Simulation summary

formula & symmetry & case & theory & remark & result \\
\hline
RbLuO$_2$ & P6$_3$/mmc & - & r²SCAN+D3(BJ) & - & formation energy -3.0 eV/atom \\
Cs$_2$KIrBr$_6$ & Fm$\bar{3}$m & As atom occupying an Ir lattice site, 1 in 4 & LDA & doubtful: it includes the strain energy of another functional's geometry & substitution energy -1.0 eV \\
CoNi$_2$ & I4$_1$/amd & - & PBEsol & - & lowest optical phonon at the zone centre (negative if imaginary) 117.6 cm⁻¹ \\
Pb$_3$SnSe$_4$ & I4/mmm & (100) surface plane, 9.1 Å film & HSE06 & - & ionization potential 4.4 eV \\
NbW4S10 & Cm & - & rVV10 & - & calculated band gap 0.0 eV \\
Sc4Si3Ge & Cm & - & MACE-MPA-0 (machine-learned potential) & - & formation energy -0.8 eV/atom \\
ordered Hf$_{0.25}$Zr$_{0.75}$ & Pmm2 & neutral native Zr interstitial, 32-atom cell & r2SCAN & - & density of states within about 0.4 eV of the Fermi level 1.016 states/eV per atom \\
Hf3TiO8 & Pm & Nb substituting for Hf (site 3 of 3), 1 in 12 & PBEsol & doubtful: two programs disagree under PBEsol & substitution energy 2.7 eV \\
TaVCrC$_2$ & R3m & Si atom occupying a C lattice site (next to 3 Ta and 3 V), 1 in 14 & r2SCAN & - & substitution energy 3.7 eV \\
NiAs-type TiSe & P63/mmc & Nb substituting for Ti, 1 in 18 & r²SCAN+rVV10 & - & density of states within about 0.4 eV of the Fermi level 0.638 states/eV per atom \\
Y$_4$GaScN$_6$ & C2/m & - & BEEF-vdW & - & electron effective mass 0.28 m_e \\
La$_5$Si$_3$O & P6$_3$/mcm & - & PBEsol & - & density of states within about 0.4 eV of the Fermi level 0.703 states/eV per atom \\